Task: estimate the r2SCAN on r2SCAN+rVV10 geometries result for a surface O atom (bonded to Al, and to Ti of the adsorbate; level with the adsorbate-free surface's top heavy atom) beside the adsorbed product of the step O-H* + Ti(NMe2)4 → O-Ti(NMe2)3* + HNMe2 on AlN(10-10) with one OH adsorbed at each top-layer Al site and one H at each top-layer N site (surface coverage 1.08 nm⁻²) (remark: the surface is metastable, as it has a lower form; the product may have lower forms).
Answer: Bader effective charge of oxygen in the ground state -1.39 e and final-state partial charge on O from Bader analysis, including the charge of the core hole -0.83 e

Q: What does r2SCAN+rVV10 give for the ligand transfer F* + CF3COOH → CF3COO* + HF, which hands CF3COO to a top Hf atom (originally bonded to 5 F and 3 O) on fluorinated m-HfO2(-111), F areal density 18.3 × 10¹⁴ cm⁻² (1.31 nm² surface cell) (remark: not checked against measurements; the ligand ends on another atom; the starting site has a lower form; the surface is metastable, as it has a lower form)?
A: The ΔE_r from isolated reactants to desorbed products is -0.37 eV.

Task: estimate the rev-vdW-DF2 result for an ordered monolayer of the sulfonic acid C12H26O3S (R-SO3H → RSO3* + ½ H2, R = dodecyl) on clean Ir(111) single-crystal surface (4.49 molecules/nm², 2 per cell) (remark: this kind of calculation missed its lab check; such changes were mostly too negative).
Answer: work function difference (coated minus uncoated) -1.99 eV

Q: What does r2SCAN ΔSCF on r2SCAN+rVV10 geometries give for a C atom (bonded to 3 H and N; one of 8 alike) of intact adsorbed Ti(NMe2)4 on clean MgO(100) surface (surface coverage 0.71 nm⁻²) (remark: not checked against measurements)?
A: The C 1s core-level shift vs. C bonded to 3 H and N in gas-phase Ti(NMe2)4, averaged over 8 such atoms is -0.71 eV, the initial-state part of the C 1s shift (relative to C bonded to 3 H and N in gaseous Ti(NMe2)4, a mean over 8 such atoms) is 0.15 eV and the final-state (screening) part of the C 1s shift (relative to C bonded to 3 H and N in gaseous Ti(NMe2)4, a mean over 8 such atoms) is -0.86 eV.

Q: What does harmonic transition-state theory on rev-vdW-DF2 give for the reaction Ru(acac)2(CO)2* → Ru(CH3C(O)CC(CH3)O)(acac)(CO)2* + H* on Al-terminated RuAl(100) precovered with 11.2 H per nm² (1.61 nm² cell, acac: acetylacetonate) (remark: this method missed its lab check on clean surfaces' barriers; the barrier may be far too high, as the path may not begin at the reactant's lowest pose; may be too fast, as any rise to the separated fragments isn't counted)?
A: The log10(k_f/s⁻¹) at 200 °C is -7.2, the log10(k_f/s⁻¹) at 300 °C is -3.6 and the log10(k_f/s⁻¹) at 400 °C is -1.1.

Q: What does rev-vdW-DF2 give for the step in which adsorbed cyclo[CH2CH2CH2CH2CH2] gives up H to the Al-terminated ZrAl3(110) surface of the D0_23 phase, leaving cyclo[CH2CH2CH2CH2CH]* (remark: this method missed its lab check)?
A: The barrier height from the adsorbed reactant to the transition state is 1.28 eV and the E_a,app (from the gas-phase reactant) is 0.88 eV.

Q: What does PBEsol ΔSCF on r2SCAN+rVV10 geometries give for a Hf atom (bonded to 4 O, and to 2 Cu of the surface) of intact adsorbed Hf(OtBu)4 on uncovered (111) face of copper (surface coverage 0.67 nm⁻²) (remark: not checked against measurements; less sure for a transition metal in a compound)?
A: The core-level Hf 4f7/2 binding-energy shift (relative to Hf bonded to 4 O in gaseous Hf(OtBu)4, after adding the adsorbate-free surface's work function) is -0.16 eV.

Task: estimate the r2SCAN+rVV10 result for an antiparallel bilayer of H-WTe2 on SnS2 sliding from AbC AcA to AbC BaB stacking (stacking written from the bottom layer up, anion sites capitalized, lattice mismatch fully accommodated by strain) (remark: not checked against measurements; rough, as the gap is nearly or fully closed).
Answer: change in the electrostatic potential offset (upper vacuum plateau minus lower) -9.4 mV, half the magnitude of the change in 2D out-of-plane polarization on switching 0.042 pC/m, interlayer binding energy (in AbC AcA stacking) 19.30 meV/Å², sliding barrier (out of AbC AcA stacking) 30.82 meV per unit cell, sliding barrier per area (out of AbC AcA stacking) 2.755 meV/Å² and energy barrier for layer sliding, leaving AbC BaB stacking 5.53 meV per unit cell

Task: estimate the r2SCAN+rVV10 result for Hf-substituted Ruddlesden-Popper Sr5Ti4O13 (1 Hf on Ti sites per 2 f.u.) (fully relaxed, space group C2) (remark: not checked against measurements).
Answer: effective coordination number of Ti 6, maximum displacement d_max of Ti from its ideal site 0.12 Å, average Hf bond length 2.053 Å, length of the shortest bond to any hafnium atom 2.050 Å, effective coordination number of Hf 6 and maximum displacement d_max of Hf from its ideal site 0.01 Å

Task: estimate the HSE06 hybrid DFT result for S at the Si position (S_Si) in 4H-CSi (4H polytype, charge -1, spin 1/2, on the quasi-cubic site of Si, about Cs symmetry, nucleus: C with 4 Si at 1.88 to 1.92 Å, 3.14 Å from the atom with the most spin).
Answer: A_iso(¹³C) 42.2 MHz, dipolar ¹³C hyperfine coupling constant T (A∥ = a_iso + 2T) 0.89 MHz, spin density integrated over the atom's Voronoi cell 0.012 electrons, atomic s spin population ρ_s (PAW sphere) 0.006 electrons and PAW-sphere p spin population of the atom 0.004 electrons

Q: What does DD-PBE0 on HSE06 geometries give for B on Ga's site next to Zn on Ga's site in wurtzite GaN (P63mc) (charge 0, spin 1/2, about C1 symmetry, nucleus: Ga with 4 N at 1.89 to 1.95 Å, 1.94 Å from the atom with the most spin) (remark: the isotropic part lacks core polarization)?
A: The ⁶⁹Ga isotropic hyperfine coupling is -92.6 MHz and the axial hyperfine coupling constant b of ⁶⁹Ga (with A∥ = a + 2b) is 1.04 MHz.

Task: estimate the r2SCAN with semicore states result for an O atom (bonded to 4 In at 2.13 to 2.26 Å) in amorphous In-Ga-O with In:Ga = 2:1 (non-defective cell, melt-quench realization 5) (remark: such values missed their lab check; a learned potential made the glass).
Answer: C_Q(¹⁷O) 2.04 MHz

Task: estimate the PBEsol on rescaled r2SCAN geometries result for an unsupported Ø 0.58 nm nanowire with [110] axial orientation, made of AlNb3 (Pm-3n) (wire stoichiometry Al3Nb8, 11 atoms in the 1D unit cell, temperature 300 K, axial current flow) (remark: not checked against measurements; partly reconstructed from the ideal cut; functionals differ widely on its moments; very sensitive to the Fermi level).
Answer: conductance in the ballistic limit 1.34 G₀, Sharvin conductance per unit cross section G_Sh/A 0.400 ×10¹⁵ S/m², (G_bal/A)/(G_bal/A)_bulk 0.403, electrical conductivity normalized to the bulk value for the same constant relaxation time 0.213 and percentage of ballistic conductance carried by majority-spin electrons 52 %

Task: estimate the ωB97X-D3(BJ) result for gaseous AsH2(hmds)⁻ (doublet, in loosely held pieces, anion of: (bis(trimethylsilyl)amino)arsine).
Answer: charge on the As atom from Hirshfeld population analysis (HPA) -0.09 e and spin population (Hirshfeld) of the arsenic atom 0.71

Q: What does HSE06 hybrid DFT give for wurtzite GaN with Zn on 37.5% of the cation sites and Mo on 12.5% of the cation sites (stress-free, one quasi-random Ga24Zn18Mo6N48 cell) (remark: not checked against measurements; only r2SCAN+rVV10 found the lowest electronic state)?
A: The piezoelectrically stiffened longitudinal sound velocity along the c axis is 6.39 km/s.

Q: What does LAK on r2SCAN geometries give for an O atom (bonded to 3 Ga; 3.74 Å from the defect) at interstitial H (charge +1; as a hydroxyl; nearest metals Ga at 2.3 Å, Ga at 2.6 Å, In at 2.7 Å, Zn at 3.0 Å and Ga at 3.2 Å) in a-InGaZnO (In:Ga:Zn = 1:4:1) (remark: such values missed their lab check; a learned potential made the glass)?
A: The C_Q(¹⁷O) is 5.36 MHz.

Task: estimate the HSE06 (relaxed in HSE06) result for interstitial H in amorphous In-Ga-Zn oxide (In:Ga:Zn = 2:1:2) (161-atom sample no. 1, Fermi level at the conduction band minimum, against ½H2) (remark: a learned potential made the glass; the activation energy is too high, to judge by measurements).
Answer: formation plus migration energy for long-range diffusion, from the lowest-energy site, charge state +1 0.15 eV

Task: estimate the optB88-vdW//rev-vdW-DF2 result for the reaction Ru(acac)2(CO)2* → Ru(CH3C(O)CHC(CH2)O)(acac)(CO)2* + H* on Ru(10-15) predosed with 10.6 B per nm² (1.69 nm² cell, acac: acetylacetonate) (remark: the same calculation in rev-vdW-DF2 missed its lab check on clean surfaces' barriers; the search may have missed a lower arrangement of the layer).
Answer: E_a,app (from the gas-phase reactant) -2.35 eV

Task: estimate the GGA-PBEsol result for Pt_i migration in cassiterite (O2Sn) (path: the lowest for long-range travel along one line, charge +2) (remark: not checked against measurements).
Answer: activation barrier for hopping 1.11 eV, pressure derivative of the migration barrier, dE_m/dP -0.7 Å³, rate of change of the diffusion barrier with equibiaxial tensile strain in the (001) plane -15 meV/% and change in migration barrier per unit tensile strain, uniaxial stress along [100] -3 meV/%

Task: estimate the LAK on r2SCAN geometries result for a Ga atom (bonded to 4 O at 1.80 to 1.86 Å) in amorphous Ga-Zn-O with Ga:Zn = 2:1 (non-defective cell, melt-quench realization 4) (remark: such values missed their lab check; a learned potential made the glass).
Answer: quadrupole interaction constant C_Q of the ⁷¹Ga nucleus -18.0 MHz

Q: What does r2SCAN+rVV10//rev-vdW-DF2 give for the reaction Hf(CH3O)(MeCp)2* → Hf(CH3O)(MeCp)* + (MeCp)* on Hf/N-terminated HfN(100) (remark: the same calculation in rev-vdW-DF2 missed its lab check; only an estimate, as no saddle converged)?
A: The barrier height from the adsorbed reactant to the transition state is 0.16 eV.

Task: estimate the RPBE//r2SCAN+rVV10 result for the etch step *In + *OH + HF(g) + HF(g) → *In-F + HF(g) + H2O(g) (HF turning OH into H2O, with a second HF as the proton's relay) on bixbyite-phase In2O3(111) after hydroxylation, with 3.4 μ-OH per nm² (1.78 nm² surface cell) (remark: not checked against measurements; a barrierless path may exist; a higher saddle may lie on the way; the saddle covers only a later part of the step; the saddle may be that of another motion).
Answer: activation energy relative to the start of the reaction path 0.04 eV and TS energy relative to isolated reactants -1.25 eV

Q: What does r2SCAN meta-GGA give for an O atom (bonded to 2 In and 1 Zn; to 2 In and 2 Zn without the defect; 3.19 Å from the defect) at an O vacancy (charge +2; the missing O was bonded to 2 In and 2 Zn; nearest metals Zn at 2.1 Å, In at 2.2 Å, In at 2.4 Å, Zn at 3.1 Å and In at 3.8 Å) in a-InGaZnO (In:Ga:Zn = 3:1:1) (remark: such values missed their lab check; a learned potential made the glass)?
A: The C_Q(¹⁷O) is 4.20 MHz and the η_Q is 0.35.

Task: estimate the ωB97X-D3(BJ) result for gaseous CoCp(C4H6)⁻ (doublet, rearranged, anion of: (butadiene)(cyclopentadienyl)cobalt) (remark: a ground state's spin is unsure).
Answer: charge on the Co atom from Hirshfeld population analysis (HPA) 0.03 e and spin population (Hirshfeld) of the cobalt atom 1.16